Computed values

Formula & Symmetry & System & Theory & Interatomic distance of the Sn-Sn neighbours stretched most by the load at 7.4% strain in shear [Å] & Interatomic distance of the Sn-Sn neighbours stretched most by the load at 7.9% strain in shear [Å] & Interatomic distance of the Sn-Sn neighbours stretched most by the load at 8.8% strain in shear [Å] & Interatomic distance of the Sn-Sn neighbours stretched most by the load at 10.5% strain in shear [Å] \\
\hline
Sn & I4$_1$/amd, no. 141 & β-Sn structure, shear on the (010) plane in the [001] direction, all other stress components relaxed & DFT (r2SCAN) & 3.099 & 3.107 & 3.144 & 3.190 \\